formula  symmetry  system  theory  remark  result
HgP2  P-3m1  neutral P-site vacancy, 27-atom cell  rVV10  -  mean outward displacement of first-shell atoms from the defect site 0.134 Å; maximum displacement of a host atom from its unrelaxed position 0.320 Å
Ag4ZnCdSi2S4Se4  P1  -  HSE06  -  computed energy gap 1.8 eV
Na2AgCl3 (100)  I4/mmm  7.8 Å film  PBEsol  -  computed energy gap 2.3 eV
Sc4PtCu2Ga  R-3m  substitutional Y impurity at the Sc site (14-fold site), 1 in 16  PBEsol  -  substitutional energy 0.2 eV
HfMoN  P3m1  neutral N-site vacancy, 27-atom cell  SCAN+rVV10  -  density of states N(E) averaged over approximately EF ± 0.4 eV 0.399 states/eV per atom
lanthanum yttrium oxide  P-6m2  neutral Y on the La site, 45-atom cell  RS-DDH  -  computed widest band gap in the vicinity of the Fermi level 4.281 eV; computed gap between the highest occupied and lowest unoccupied levels 4.281 eV
LaBiRu2O6  R3  neutral O vacancy (5-fold site), 30-atom cell  LDA  doubtful: the average over energy may be far from the value at the Fermi level itself, and can even change the other way  density of states N(E) averaged over approximately EF ± 0.4 eV 0.675 states/eV per atom
Pb2RuBiO6  P21/c  (001) surface, 16.6 Å film  r²SCAN  not the ground state  maximum atom-resolved spin moment 1.648 Bohr magnetons